formula  case  method  remark  result
bare W(110)  reaction MoO2Br2 → MoO2Br* + Br*, 1.13 nm² cell  rev-vdW-DF2//r2SCAN+rVV10  r2SCAN+rVV10 missed its lab check on barriers; a higher saddle may lie on the way; the saddle may be that of another motion  TS energy relative to separated reactants -5.03 eV; largest barrier from any local minimum along the path 0.20 eV
amorphous SiO₂ with 4.1 OH/nm²  reaction O-H* + Mn(iPr-amd)2 → O-Mn(iPr-amd)* + HiPr-amd (Mn(iPr-amd)2 = bis(N,N'-diisopropylacetamidinato)manganese) at a full inhibitor layer of (dimethylamino)trimethylsilane (bound by SiMe3(NMe2) + H* → SiC3H9* + C2H7N; 2.8 per nm²), 1.45 nm² cell, gas at 10 Pa  transition-state theory on optB88-vdW//r2SCAN+rVV10  not checked against measurements; a higher saddle may lie on the way; one patch of a glass that a learned potential made; the slab has a lower form; with estimated vibrations  lg(r_net / s⁻¹) per site, competing pathways excluded, T = 150 °C -30.2; lg(r_net / s⁻¹) per site, competing pathways excluded, T = 250 °C -25.8; lg(r_net / s⁻¹) per site, competing pathways excluded, T = 350 °C -22.7
bare Cu(111) surface  reaction [C4H11O3Si]H* + Hf(NMe2)4 → [C4H11O3Si]Hf(NMe2)3* + HNMe2 (Hf(NMe2)4 = tetrakis(dimethylamido)hafnium) at a full inhibitor layer of butyltrihydroxysilane (bound by Si(nBu)(OH)3 → SiC4H11O3* + ½ H2; 5.4 per nm²), 1.48 nm² cell  optB88-vdW//r2SCAN+rVV10  not checked against measurements; from a constrained structure, not a true saddle; the reference layer relaxed to a lower form  TS energy relative to separated reactants 3.88 eV; reaction barrier from the adsorbed state 4.60 eV
native cobalt oxide, modelled as wurtzite CoO(0001) with 5.7 bridging OH/nm²  reaction C4H9S* + H2 → BuSH + H* at a full inhibitor layer of butanethiol (bound by BuSH + OH* → C4H9S* + H2O; 5.7 per nm²), 1.40 nm² cell, gas at 10 Pa  transition-state theory on rev-vdW-DF2//r2SCAN+rVV10  r2SCAN+rVV10 missed its lab check on layers' densities and losses; a higher saddle may lie on the way; an unconfirmed saddle; the reference surface relaxed to a lower form; the surface rearranged as it relaxed; this method nearly closes the oxide's gap  log10 of the reaction probability per surface collision at 250 °C -13.1
bare a-HfO₂  reaction Mo(PhEt)2 → Mo(PhEt)* + PhEt (Mo(PhEt)2 = bis(ethylbenzene)molybdenum), 1.19 nm² cell, gas at 10 Pa  transition-state theory on HSE06-D3(BJ)//r2SCAN+rVV10  r2SCAN+rVV10 missed its lab check on sticking probabilities; a higher saddle may lie on the way; a lower path may exist; an unconfirmed saddle; an upper limit; crowded by its periodic images; its electronic state is in doubt; one patch of a glass that a learned potential made  lg(r_net / s⁻¹) per site, competing pathways excluded, T = 150 °C -10.6; lg(r_net / s⁻¹) per site, competing pathways excluded, T = 250 °C -6.2; lg(r_net / s⁻¹) per site, competing pathways excluded, T = 350 °C -3.7; lg(r_net / s⁻¹) per site, competing pathways excluded, T = 450 °C -3.4
bare Ru(0001) surface  reaction HfCp(NMe2)3 → C11H22HfN3* + H* (by C-H scission; HfCp(NMe2)3 = (cyclopentadienyl)tris(dimethylamido)hafnium) at a full inhibitor layer of benzenethiol (bound by PhSH → C6H5S* + ½ H2; 1.9 per nm²), less one molecule per cell,, 1.57 nm² cell, gas at 10 Pa  transition-state theory on r2SCAN+rVV10  not checked against measurements; an unconfirmed saddle; the inhibitors move aside, over an unknown barrier; with estimated vibrations  Arrhenius activation energy of the reaction from the adsorbed state at 250 °C 0.42 eV; log10 of the attempt frequency for reaction from the adsorbed state in s⁻¹ at 250 °C 13.1; log10 of the first-order rate constant for reaction of the adsorbed species, in s⁻¹, at 250 °C 9.0; log10 of the rate constant of the reverse reaction in s⁻¹ at 250 °C 6.5; log10 of the reaction probability per surface collision at 250 °C 0.0
Si₀.₅Ge₀.₅(100) with OH on each dimer's Si and H on its Ge, on alternate sides of the row  reaction Ge-H* + Ru(tmm)(CO)3 → Ge-Ru(CO)3(tmm·H)* (Ru(tmm)(CO)3 = tricarbonyl(trimethylenemethane)ruthenium) at a full inhibitor layer of (dimethylamino)trimethylsilane (bound by SiMe3(NMe2) + H* → SiC3H9* + C2H7N; 3.3 per nm²), less one molecule per cell,, 1.22 nm² cell  rev-vdW-DF2//r2SCAN+rVV10  not checked against measurements; from a constrained structure, not a true saddle; one random arrangement of the alloy  TS energy relative to separated reactants 0.97 eV; reaction barrier from the adsorbed state 1.43 eV; transition-state energy difference between the inhibited and uninhibited surfaces (inhibited − uninhibited, each at its best site) -0.06 eV
amorphous TiO₂ (4.1 OH per nm²) after chemisorption of (ethylcyclopentadienyl)(pyrrolyl)ruthenium as O-Ru(EtCp)* at O-H* sites with release of pyrrole  H2 adsorbed, 1.46 nm² cell  r2SCAN+rVV10  one patch of a glass that a learned potential made  change in surface dipole moment per simulation cell upon adsorption (positive when its positive end faces outward) 0.07 e Å; zero-point energy (ZPE) contribution to the adsorption energy 0.15 eV; adsorption entropy from harmonic vibrational frequencies at 250 °C and 1 bar -124 J/(mol K)
bare TiN(100)  reaction C2H5S* + H2 → EtSH + H* at a full inhibitor layer of ethanethiol (bound by EtSH → C2H5S* + ½ H2; 5.0 per nm²), 1.78 nm² cell  r2SCAN+rVV10  this method missed its lab check on layers' densities and losses; from a constrained structure, not a true saddle  reaction barrier from the adsorbed state 0.85 eV; TS energy relative to separated reactants 0.75 eV
bare Co(0001) surface  MoCl5 adsorbed on a full inhibitor layer of ethanol (bound by EtOH → C2H5O* + ½ H2; 5.4 per nm²), less one molecule per cell,, 1.47 nm² cell  rev-vdW-DF2//r2SCAN+rVV10  not checked against measurements; the reference layer relaxed to a lower form  molecular E_ads, negative for exothermic adsorption -2.97 eV
bare Si-Co-Si-terminated CoSi₂(111) surface  HfCl4 adsorbed on a full inhibitor layer of (dimethylamino)trimethylsilane (bound by SiMe3(NMe2) → SiC5H14N* + H*; 2.7 per nm²), 1.10 nm² cell, gas at 10 Pa  transition-state theory on rev-vdW-DF2//r2SCAN+rVV10  not checked against measurements; with estimated vibrations  common logarithm of the fraction of sites occupied by the intact molecule at equilibrium at 250 °C, disregarding reactions -10.4
a-Al₂O₃ (F coverage: 7.2 nm⁻²)  reaction [C6H6N]H* + Hf(NMe2)4 → [C6H6N]Hf(NMe2)3* + HNMe2 (Hf(NMe2)4 = tetrakis(dimethylamido)hafnium) at a full inhibitor layer of aniline (bound by aniline → aniline*; 0.9 per nm²), 1.11 nm² cell, gas at 10 Pa  transition-state theory on optB88-vdW//r2SCAN+rVV10  not checked against measurements; one patch of a glass that a learned potential made; the slab has a lower form; with estimated vibrations  −kB d ln k_des/d(1/T) of the gaseous product at 250 °C 1.00 eV; log10 of the first-order rate constant for desorption of the gaseous product in s⁻¹ at 250 °C 6.6
amorphous Si3N4 with 4.3 NH2 and 4.3 NH per nm²  reaction Si(NCO)4 → SiC4N4O4* (in which the surface's Si-N bond parts), 1.16 nm² cell  HSE06-D3(BJ)//r2SCAN+rVV10  not checked against measurements; its edge-sharing tetrahedra may be unusually reactive; one patch of a glass that a learned potential made; the reference surface relaxed to a lower form; the slab has a lower form; the surface rearranged as it relaxed  reaction energy from the separated reactants to the adsorbed products -2.08 eV
amorphous MoO3 with 4.1 OH per nm² (a model of molybdenum's native oxide), carrying the product of Ru(cymene)(chd) → Ru(cymene)* + chd  reaction Ru(cymene)* + H2 → RuH(cymene)* + H* (with that H on an atom that held the fragment), 1.46 nm² cell  rev-vdW-DF2//r2SCAN+rVV10  not checked against measurements; a lower path may exist; from a constrained structure, not a true saddle; one patch of a glass that a learned potential made; the precursor's own reaction is doubtful  TS energy relative to separated reactants 0.02 eV
bare Ru(0001) versus α-cristobalite SiO2(101) with 4.9 NH2 per nm²  initial uptake of tricarbonyl(trimethylenemethane)ruthenium with no inhibitor, precursor at 10 Pa  transition-state theory on r2SCAN+rVV10 (no better than guessing on published processes)  this method missed its lab check on sticking probabilities; first steps on ideal surfaces, not a film's selectivity; the limits are for a further step that takes 1 s or no time; the slab has a lower form; this approach missed its lab check on selectivity; uptake on Ru(0001) may be too high; uptake on aminated cristobalite may be too low  lower limit of log10 of the uptake rate on Ru(0001) over that on aminated cristobalite (150 °C) 12.0; lower limit of log10 of the uptake rate on Ru(0001) over that on aminated cristobalite (250 °C) 10.6; lower limit of log10 of the uptake rate on Ru(0001) over that on aminated cristobalite (350 °C) 9.6; upper limit of log10 of the uptake rate on Ru(0001) over that on aminated cristobalite (150 °C) 15.1; upper limit of log10 of the uptake rate on Ru(0001) over that on aminated cristobalite (250 °C) 14.7; upper limit of log10 of the uptake rate on Ru(0001) over that on aminated cristobalite (350 °C) 12.9
clean (001) surface of C54-TiSi₂  reaction C5H4N* + H2 → pyridine + H* at a full inhibitor layer of pyridine (bound by pyridine → C5H4N* + H*; 3.8 per nm²), 1.57 nm² cell  RPBE//r2SCAN+rVV10  r2SCAN+rVV10 missed its lab check on layers' densities and losses; other bonds change too; the slab has a lower form  reaction energy from the separated reactants to the adsorbed products 0.47 eV; ΔEr for non-interacting reactants going to non-interacting products 0.44 eV; product desorption energy -0.03 eV
clean c-TaN(100), distorted  inhibitor layer of bis(dimethylamino)dimethylsilane (bound by SiMe2(NMe2)2 → SiC4H12N* + C2H6N*), 1.54 nm² cell  rev-vdW-DF2//r2SCAN+rVV10  r2SCAN+rVV10 missed its lab check on layers' densities and losses; its electronic state is in doubt  mean reaction energy of the molecules added between 0 and 0.6 per nm² -2.25 eV
bare Mo(110)  reaction Mo(CO)6 → Mo(CO)5* + CO* at a full inhibitor layer of 3-hexyne (bound by hexyne → C6H9* + ½ H2; 3.3 per nm²), less one molecule per cell,, 1.54 nm² cell, gas at 10 Pa  transition-state theory on r2SCAN+rVV10  not checked against measurements; from a constrained structure, not a true saddle; other bonds change too; the inhibitors move aside, over an unknown barrier; the top may be a constrained point on the way into the layer; with estimated vibrations  log10 of the rate constant of the reverse reaction in s⁻¹ at 250 °C -18.3; log10 of the reaction probability per surface collision at 250 °C -1.3
amorphous WO₃ surface bearing 4.1 OH groups per square nanometer, a model of the native oxide on W metal  bis(ethylcyclopentadienyl)ruthenium adsorbed on a full inhibitor layer of 3-hexyne (bound by hexyne + H* → C6H11*; 2.7 per nm²), less one molecule per cell,, 1.46 nm² cell, gas at 10 Pa  transition-state theory on optB88-vdW//r2SCAN+rVV10  not checked against measurements; one patch of a glass that a learned potential made; with estimated vibrations  common logarithm of the fraction of sites occupied by the intact molecule at equilibrium at 250 °C, disregarding reactions -3.2
hydroxylated monoclinic ZrO2(-111), with 4.5 bridging OH per nm²  reaction O-H* + Mo(cht)(CO)3 → O-Mo(CO)3(cht·H)* (Mo(cht)(CO)3 = tricarbonyl(cycloheptatriene)molybdenum), 1.33 nm² cell, gas at 10 Pa  transition-state theory on ωB97M-V//r2SCAN+rVV10  r2SCAN+rVV10 missed its lab check on sticking probabilities; a lower, reacted state exists; includes a rearrangement of the surface  Arrhenius activation energy of the reaction from the adsorbed state at 250 °C 1.04 eV; log10 of the first-order rate constant for reaction of the adsorbed species, in s⁻¹, at 250 °C 2.2; log10 of the forward rate per site in s⁻¹ at 250 °C, ignoring the reverse reaction -2.0